Simulation summary

formula & symmetry & case & theory & remark & result \\
\hline
scheelite LuNbO4 & I41/a & Zr on Lu's site & r²SCAN with HSE06 band edges & further charges may be stable & unpaired electrons (charge +1) 0.00; unpaired electrons (charge 0) 1 \\
trigonal silver scandium selenide AgScSe$_2$ & #164 & strontium substitutional on silver & r²SCAN with HSE06 band edges & - & transition level above valence band (+1/0) 1.50 eV; transition level below conduction band (+1/0) 0.02 eV \\
B2 MgAg & - & (100) facet, outermost layer a half layer of Ag, subsurface Mg & r²SCAN & - & work function 4.0 eV \\
monoclinic barium calcium aluminum arsenide Ba$_2$CaAl$_2$As$_4$ & #12 & oxygen substitutional on arsenic, site 4i at 0.47 0 0.25, in the growth that favours it most & r²SCAN+rVV10 with HSE06 band edges & - & formation energy with Fermi level in mid gap 1.12 eV \\
hexagonal BaZnSiO$_4$ & #173 & (11$\bar{2}$0) facet, outermost layer a half layer of Ba, subsurface O & r²SCAN & - & filled surface states above valence top 0.52 eV; empty surface states below conduction bottom 0.16 eV; tensile surface stress averaged over directions 0.8 N/m \\
monoclinic magnesium tantalum oxide Mg$_3$Ta$_2$O$_8$ & #15 & (001) facet, outermost layer Mg, subsurface O & r²SCAN & - & calculated gap at face 4.69 eV \\
8H-SiC & - & lithium interstitial defect, in the growth that favours it most & r²SCAN with HSE06 band edges & - & formation energy with Fermi level in mid gap 1.14 eV \\
Y2O3 & Ia-3 & Mo migration by the interstitial mechanism, bixbyite, charge +2, unpaired electrons: 2 & HSE06 & If the spin changes on the way, to 4 unpaired electrons, the barrier in r2SCAN could be as low as 2.21 eV; If the spin changes on the way, to 4 unpaired electrons, the barrier in HSE06 could be as low as 2.28 eV & migration barrier (in all three dimensions) 2.74 eV \\
wurtzite AlN & P63mc & Be on Al's site next to a vacancy of Al & r²SCAN & Be_Al–v_Al can rearrange into a lower defect; v_Al can rearrange into a lower defect & binding energy (positive if they attract) (Be_Al(0) + v_Al(0) → Be_Al–v_Al(0)) 0.49 eV; binding energy (positive if they attract) (Be_Al(-1) + v_Al(0) → Be_Al–v_Al(-1)) 0.14 eV; binding energy (positive if they attract) (Be_Al(-1) + v_Al(-1) → Be_Al–v_Al(-2)) -0.19 eV; binding energy (positive if they attract) (Be_Al(-1) + v_Al(-2) → Be_Al–v_Al(-3)) -0.60 eV \\
AlNb$_{0.25}$Ta$_{0.75}$O$_4$ & #12 & chemically disordered alloy & HSE06 & - & gaps to the conduction edge at other points (near k = (0.45, 0, 0.31)) 5.47 eV; gaps to the conduction edge at other points (near k = (0.83, 0, −0.17)) 5.55 eV \\
TlCu4S3 & P4/mmm & - & r²SCAN & - & nearest neighbours (Cu–S) 2.29 Å; nearest neighbours (Tl–S) 3.37 Å \\
Ag2GaAlTe4 & I-4 & (110) surface, ending in Te over AgAl, from the bulk band edges & HSE06 & - & electron affinity 3.9 eV \\